Computed values

1. hexagonal Ba2Sr3In5Sn [P-6m2, no. 187]: r²SCAN bulk modulus 32 GPa
2. cubic V8C7 [P4_332, no. 212]: r²SCAN bulk modulus 262 GPa
3. tetragonal Sc2Ni3P4 [P-4m2, no. 115]: r²SCAN bulk modulus 153 GPa
4. V3Ru [Fm-3m]: r²SCAN bulk modulus 241 GPa
5. cubic CmPd3 [Pm-3m, no. 221]: r²SCAN bulk modulus 134 GPa
6. monoclinic AgZnGa2 [C2/c, no. 15]: r²SCAN bulk modulus 69 GPa
7. K2Mn(SO4)2·2H2O [P-1]: r2SCAN+U bulk modulus 37 GPa
8. Ti3CAs [Cmcm]: r²SCAN bulk modulus 173 GPa
9. rhombohedral Mn2CrVTe6 [R3, no. 146]: r2SCAN+rVV10 bulk modulus 58 GPa
10. triclinic BaAg2VSeS3 [P1, no. 1]: r²SCAN bulk modulus 37 GPa
11. tetragonal Ti2Pt2InSb [I-42d, no. 122]: r²SCAN bulk modulus 147 GPa
12. Mn2IrSi [I-4m2]: r²SCAN bulk modulus 165 GPa
13. orthorhombic Rh5IrAl6 [Cmmm, no. 65]: r²SCAN bulk modulus 221 GPa
14. monoclinic La8NiCu2 [C2/m, no. 12]: r²SCAN bulk modulus 39 GPa
15. tetragonal BaAgZnAs2 [I-4m2, no. 119]: r²SCAN bulk modulus 54 GPa
16. tetragonal CoRu4Ir4 [I4/mmm, no. 139]: r²SCAN bulk modulus 327 GPa
17. monoclinic GdO2 [C2/m, no. 12]: r²SCAN bulk modulus 150 GPa
18. tetragonal TaRh4Zn3 [P4/mmm, no. 123]: r²SCAN bulk modulus 215 GPa
19. SrMg2RhZn [P4/mmm]: r²SCAN bulk modulus 53 GPa
20. ZrPtZn [Cmcm]: r²SCAN bulk modulus 162 GPa
21. monoclinic Ba2GaGeAs [P2_1/m, no. 11]: r2SCAN+rVV10 bulk modulus 27 GPa
22. monoclinic Co2GeSi [P2_1, no. 4]: r²SCAN bulk modulus 209 GPa
23. orthorhombic MgHfZnSn [Pmmm, no. 47]: r²SCAN bulk modulus 88 GPa
24. orthorhombic FeAsP [Pmn2_1, no. 31]: r²SCAN bulk modulus 167 GPa
25. trigonal SrMgRh2Ga2 [P-3m1, no. 164]: r²SCAN bulk modulus 78 GPa
26. CoPt12Sn3 [P4/mmm]: r²SCAN bulk modulus 226 GPa
27. cubic LiGdPdSn [F-43m, no. 216]: r²SCAN bulk modulus 87 GPa
28. BaF3 [Pmmn]: r²SCAN bulk modulus 59 GPa
29. NiMnTe3 [R-3]: r²SCAN bulk modulus 51 GPa
30. HoTaO4 [C2/c]: r²SCAN bulk modulus 171 GPa
31. tetragonal Sr2Cu2ZnO2Se2 [I4/mmm, no. 139]: r²SCAN bulk modulus 81 GPa
32. orthorhombic Nd2US5 [Pnma, no. 62]: r²SCAN bulk modulus 77 GPa